{"formula": "hexagonal ScAgZn4", "sg": "P6_3mc, No. 186", "xc": "PET-OMAD-S (machine-learned potential)", "elastic tensor component C44 [GPa]": 26.92, "ν_VRH": 0.354, "speed of sound (longitudinal, polycrystalline) [km s⁻¹]": 4.227, "transverse wave speed c_T in a polycrystalline solid [km s⁻¹]": 2.008, "Θ_D (elastic) [K]": 270.2}
{"formula": "Ag3TaSSe3", "sg": "R3m", "case": "-1% biaxial strain in the (11-20) plane", "xc": "DFT-PBEsol", "electron effective mass m* [m₀]": 0.46}
{"formula": "orthorhombic Mg3MnO4", "sg": "Pmmm, No. 47", "xc": "DFT-PBEsol", "formation energy [eV atom⁻¹]": -2.42}
{"formula": "Ge3Sb2Se3Te3", "sg": "R3m", "xc": "r²SCAN+rVV10", "density of electronic states g(E) within roughly 0.4 eV on either side of the Fermi level [states/eV per atom]": 0.219}